Compound	Symmetry	Functional	Result
π-Mg3FeAl9Si5	-	r2SCAN	rms displacement of Mg along c at 298 K 0.102 Å; rms displacement of Mg perpendicular to c at 298 K 0.111 Å; rms displacement of Fe along c at 298 K 0.062 Å; rms displacement of Fe perpendicular to c at 298 K 0.060 Å; rms displacement of Al along c at 298 K 0.104 Å; rms displacement of Al perpendicular to c at 298 K 0.099 Å
CuInSiS4	I-4	r2SCAN	rms displacement of S along c at 298 K 0.110 Å; rms displacement of S perpendicular to c at 298 K 0.102 Å
orthorhombic Li3MnO4	Pmn21	r2SCAN+U	rms displacement of O along the a axis at 298 K 0.092 Å; rms displacement of O along the b axis at 298 K 0.093 Å; rms displacement of O along c at 298 K 0.099 Å
tetragonal Ba2ErCu3O6	P4/mmm	r2SCAN	rms displacement of Ba along c at 298 K 0.091 Å; rms displacement of Ba perpendicular to c at 298 K 0.085 Å; rms displacement of Er along c at 298 K 0.082 Å; rms displacement of Er perpendicular to c at 298 K 0.067 Å; rms displacement of Cu along c at 298 K 0.103 Å; rms displacement of Cu perpendicular to c at 298 K 0.077 Å
hexagonal Ba3V2O3S4	P63	r2SCAN	rms displacement of S along c at 298 K 0.097 Å; rms displacement of S perpendicular to c at 298 K 0.119 Å
hexagonal YMgAg	P-62m	r2SCAN	rms displacement of Y along c at 298 K 0.111 Å; rms displacement of Y perpendicular to c at 298 K 0.105 Å; rms displacement of Mg along c at 298 K 0.117 Å; rms displacement of Mg perpendicular to c at 298 K 0.107 Å; rms displacement of Ag along c at 298 K 0.110 Å; rms displacement of Ag perpendicular to c at 298 K 0.110 Å
CsAuS3	C2/c	r2SCAN+rVV10	rms displacement of Cs along the a axis at 298 K 0.195 Å; rms displacement of Cs along the b axis at 298 K 0.170 Å; rms displacement of Cs along c at 298 K 0.166 Å; rms displacement of Au along the a axis at 298 K 0.141 Å; rms displacement of Au along the b axis at 298 K 0.162 Å; rms displacement of Au along c at 298 K 0.163 Å
CaSn4Te5	Immm	r2SCAN+rVV10	rms displacement of Ca along the a axis at 298 K 0.109 Å; rms displacement of Ca along the b axis at 298 K 0.115 Å; rms displacement of Ca along c at 298 K 0.113 Å; rms displacement of Sn along the a axis at 298 K 0.131 Å; rms displacement of Sn along the b axis at 298 K 0.143 Å; rms displacement of Sn along c at 298 K 0.130 Å
tetragonal In2AlAs3	I-4m2	r2SCAN+rVV10	rms displacement of In along c at 298 K 0.106 Å; rms displacement of In perpendicular to c at 298 K 0.106 Å; rms displacement of Al along c at 298 K 0.099 Å; rms displacement of Al perpendicular to c at 298 K 0.098 Å; rms displacement of As along c at 298 K 0.096 Å; rms displacement of As perpendicular to c at 298 K 0.096 Å
orthorhombic HoWB4	Pbam	r2SCAN	rms displacement of B along the a axis at 298 K 0.058 Å; rms displacement of B along the b axis at 298 K 0.058 Å; rms displacement of B along c at 298 K 0.062 Å
tetragonal HfZr2Ni4Bi2Sb2	I-42m	r2SCAN	rms displacement of Hf along c at 298 K 0.070 Å; rms displacement of Hf perpendicular to c at 298 K 0.064 Å; rms displacement of Zr along c at 298 K 0.064 Å; rms displacement of Zr perpendicular to c at 298 K 0.065 Å; rms displacement of Ni along c at 298 K 0.073 Å; rms displacement of Ni perpendicular to c at 298 K 0.072 Å
rhombohedral Rb2MnU3O11	R-3c	r2SCAN+U	rms displacement of O along c at 298 K 0.097 Å; rms displacement of O perpendicular to c at 298 K 0.094 Å
tetragonal Zn2SnSiP4	I-4	r2SCAN	rms displacement of Zn along c at 298 K 0.096 Å; rms displacement of Zn perpendicular to c at 298 K 0.096 Å; rms displacement of Sn along c at 298 K 0.081 Å; rms displacement of Sn perpendicular to c at 298 K 0.083 Å; rms displacement of Si along c at 298 K 0.077 Å; rms displacement of Si perpendicular to c at 298 K 0.079 Å
Sr3Ga2O6	I4/mmm	r2SCAN	rms displacement of Sr along c at 298 K 0.071 Å; rms displacement of Sr perpendicular to c at 298 K 0.078 Å; rms displacement of Ga along c at 298 K 0.063 Å; rms displacement of Ga perpendicular to c at 298 K 0.063 Å; rms displacement of O along c at 298 K 0.090 Å; rms displacement of O perpendicular to c at 298 K 0.088 Å
rhombohedral CaYAsSe	R3m	r2SCAN+rVV10	rms displacement of Se along c at 298 K 0.082 Å; rms displacement of Se perpendicular to c at 298 K 0.084 Å
farringtonite-type MgCo2(PO4)2	-	r2SCAN+U	rms displacement of P along the a axis at 298 K 0.067 Å; rms displacement of P along the b axis at 298 K 0.070 Å; rms displacement of P along c at 298 K 0.075 Å; rms displacement of O along the a axis at 298 K 0.094 Å; rms displacement of O along the b axis at 298 K 0.087 Å; rms displacement of O along c at 298 K 0.096 Å
orthorhombic LaYS3	Pnma	r2SCAN+rVV10	rms displacement of S along the a axis at 298 K 0.100 Å; rms displacement of S along the b axis at 298 K 0.123 Å; rms displacement of S along c at 298 K 0.110 Å
Sr3LaMn2W2O12	P1	r2SCAN+U	rms displacement of Sr along the a axis at 298 K 0.089 Å; rms displacement of Sr along the b axis at 298 K 0.092 Å; rms displacement of Sr along c at 298 K 0.087 Å; rms displacement of La along the a axis at 298 K 0.082 Å; rms displacement of La along the b axis at 298 K 0.084 Å; rms displacement of La along c at 298 K 0.077 Å
orthorhombic KFe2Se3	Cmcm	r2SCAN	rms displacement of Se along the a axis at 298 K 0.157 Å; rms displacement of Se along the b axis at 298 K 0.179 Å; rms displacement of Se along c at 298 K 0.132 Å
hexagonal KSrBe2(BO3)2F	P63/m	r2SCAN	rms displacement of K along c at 298 K 0.105 Å; rms displacement of K perpendicular to c at 298 K 0.112 Å; rms displacement of Sr along c at 298 K 0.084 Å; rms displacement of Sr perpendicular to c at 298 K 0.098 Å; rms displacement of Be along c at 298 K 0.096 Å; rms displacement of Be perpendicular to c at 298 K 0.076 Å
orthorhombic TaFeGe	Pnma	r2SCAN	rms displacement of Ta along the a axis at 298 K 0.061 Å; rms displacement of Ta along the b axis at 298 K 0.065 Å; rms displacement of Ta along c at 298 K 0.065 Å; rms displacement of Fe along the a axis at 298 K 0.070 Å; rms displacement of Fe along the b axis at 298 K 0.081 Å; rms displacement of Fe along c at 298 K 0.065 Å
orthorhombic AgSe3I	Pmna	r2SCAN+rVV10	rms displacement of I along the a axis at 298 K 0.174 Å; rms displacement of I along the b axis at 298 K 0.173 Å; rms displacement of I along c at 298 K 0.150 Å
orthorhombic NaAg3O2	Ibam	r2SCAN	rms displacement of O along the a axis at 298 K 0.132 Å; rms displacement of O along the b axis at 298 K 0.119 Å; rms displacement of O along c at 298 K 0.115 Å
trigonal Ti6CN	P-31c	r2SCAN	rms displacement of Ti along c at 298 K 0.071 Å; rms displacement of Ti perpendicular to c at 298 K 0.073 Å; rms displacement of C along c at 298 K 0.068 Å; rms displacement of C perpendicular to c at 298 K 0.080 Å; rms displacement of N along c at 298 K 0.067 Å; rms displacement of N perpendicular to c at 298 K 0.075 Å
hexagonal La3MnAlS7	P63	r2SCAN	rms displacement of S along c at 298 K 0.097 Å; rms displacement of S perpendicular to c at 298 K 0.093 Å
monoclinic Rb4Fe2O5	C2/c	r2SCAN+U	rms displacement of Rb along the a axis at 298 K 0.139 Å; rms displacement of Rb along the b axis at 298 K 0.138 Å; rms displacement of Rb along c at 298 K 0.147 Å; rms displacement of Fe along the a axis at 298 K 0.113 Å; rms displacement of Fe along the b axis at 298 K 0.096 Å; rms displacement of Fe along c at 298 K 0.113 Å
YMgO(BO3)	Pnma	r2SCAN	rms displacement of Y along the a axis at 298 K 0.068 Å; rms displacement of Y along the b axis at 298 K 0.062 Å; rms displacement of Y along c at 298 K 0.070 Å; rms displacement of Mg along the a axis at 298 K 0.101 Å; rms displacement of Mg along the b axis at 298 K 0.114 Å; rms displacement of Mg along c at 298 K 0.087 Å
orthorhombic CuAlZrS4	Imma	r2SCAN	rms displacement of Cu along the a axis at 298 K 0.106 Å; rms displacement of Cu along the b axis at 298 K 0.112 Å; rms displacement of Cu along c at 298 K 0.112 Å; rms displacement of Al along the a axis at 298 K 0.089 Å; rms displacement of Al along the b axis at 298 K 0.096 Å; rms displacement of Al along c at 298 K 0.111 Å
tetragonal PrSF	P4/nmm	r2SCAN	rms displacement of Pr along c at 298 K 0.076 Å; rms displacement of Pr perpendicular to c at 298 K 0.068 Å; rms displacement of S along c at 298 K 0.081 Å; rms displacement of S perpendicular to c at 298 K 0.077 Å; rms displacement of F along c at 298 K 0.087 Å; rms displacement of F perpendicular to c at 298 K 0.093 Å
monoclinic GdY3O6	C2	r2SCAN	rms displacement of Gd along the a axis at 298 K 0.062 Å; rms displacement of Gd along the b axis at 298 K 0.062 Å; rms displacement of Gd along c at 298 K 0.062 Å; rms displacement of Y along the a axis at 298 K 0.063 Å; rms displacement of Y along the b axis at 298 K 0.063 Å; rms displacement of Y along c at 298 K 0.063 Å
hexagonal Ba3ZnSb2O9	P63/mmc	r2SCAN	rms displacement of O along c at 298 K 0.100 Å; rms displacement of O perpendicular to c at 298 K 0.101 Å
monoclinic AgCuCrF6	C2/c	r2SCAN+U	rms displacement of Ag along the a axis at 298 K 0.138 Å; rms displacement of Ag along the b axis at 298 K 0.132 Å; rms displacement of Ag along c at 298 K 0.113 Å; rms displacement of Cu along the a axis at 298 K 0.109 Å; rms displacement of Cu along the b axis at 298 K 0.101 Å; rms displacement of Cu along c at 298 K 0.142 Å